Computed values

| crystal | space group | system | theory | remark | result |
|---|---|---|---|---|---|
| Ge(100)-(2×1), with one OH and one H on each dimer, and every OH on the same side of the row | - | N atom (in C11H24HfN3; bonded to 2 C and Hf; accepting an H bond from O; one of 2 alike) of reacted HfCp(NMe2)3 (turned into C11H24HfN3 (with H from the slab, on O)), coverage 0.78 per nm² | PBEsol ΔSCF on r²SCAN+rVV10 geometries | not checked against measurements; other products may be lower | core-level N 1s binding-energy shift (relative to N bonded to 2 C and Hf in gaseous HfCp(NMe2)3, a mean over 3 such atoms) -1.07 eV |
| 4H-SiC (space group P6₃mc) in which Mn replaces 6.25% of the Si atoms (3.0×10²¹ cm⁻³) | - | periodic array of neutral dopants, site beside 4 C (quasi-cubic), at the undoped r2SCAN lattice, site symmetry 3m, no spin-orbit coupling | HSE06 on r²SCAN geometries | not checked against measurements | theoretical band gap of the undoped host 3.137 eV |
| (-111) facet of monoclinic HfO2, bare before replacement of O by 2 Br at 0.8 nm⁻² | - | recoil ejection of HfBr2 from the surface, kick along the outward normal to the group HfBr2 as a whole with ligands that it shared with its neighbours, which has 5 Hf-O and 3 Br-Hf bonds to the surface and whose Hf lies 1.98 Å below the highest atom, 1.31 nm² cell at 0 K, one trajectory after a recoil of 18.18 eV, the departing fragment being the kicked atoms with any ligands that hung on them, less any that have broken away | r²SCAN molecular dynamics | - | greatest force pulling the departing fragment back 6.82 eV/Å; rise of the departing fragment at the greatest force 0.78 Å |
| titanium aluminide | P4/mmm, tetragonal | L10 structure, in shear on (111) along [1-10], other stresses relaxed | DFT-r2SCAN | run without spin, though a magnetic state lies lower at the highest stress | strain normal to the plane (at 1.4% shear strain) 0.0 %; strain normal to the plane (at 3.5% shear strain) 0.0 %; strain normal to the plane (at 7% shear strain) 0.1 %; strain normal to the plane (at 10.5% shear strain) 0.3 %; strain normal to the plane (at 14% shear strain) 0.5 %; strain normal to the plane (at 17.5% shear strain) 0.8 % |
| otherwise H-saturated Si(110) surface | - | band of the symmetric Ge-B stretch of BH2 bonded to two Ge (one mode per cell) at the reacting site after the step B2H6(g) → BH3* + BH3(g) (at two bonded surface atoms (bare Ge and bare Ge)), 1.3 nm² cell | r²SCAN+rVV10 | the product may have lower forms | harmonic wavenumber 442 cm-1; harmonic wavenumber with D in place of H 423 cm-1 |
| single Re atom on freestanding 1T-HfS2 monolayer with one S vacancy in the top S layer | - | where it lands from below | r²SCAN+rVV10 | the spin state depends on the k-mesh | Hirshfeld moment of Re 1.27 μB; net spin moment 3 μB |
| loss of one H atom from adsorbed CH2CC(O)O to the Ir(100) surface, leaving CHCC(O)O* and H* | - | - | rev-vdW-DF2 | - | C-H distance in the transition state (breaking bond) 1.54 Å; magnitude of the transition state's imaginary frequency (rigid slab) 896 cm-1; net Bader charge on the adsorbate in the transition state -0.88 e; zero-point correction to the forward barrier -0.17 eV |
| first intermediate in the aqueous cleavage of the Hf-O bond of Hf(OSiH3)2(OH)-OSiH3 (a cluster model of a silicate of Hf) by HF2⁻ | - | 3 further explicit waters, etchant at 1 mol/L, a path on which the metal first binds the new group; at this point: with the bond whole and a new group other than water on the metal | B3LYP-D4/C-PCM | - | Hf-O distance (bond to the leaving group) 2.075 Å; Hf-F distance (new bond) 2.020 Å; angle between the new bond and the bond to the leaving group 167 degrees |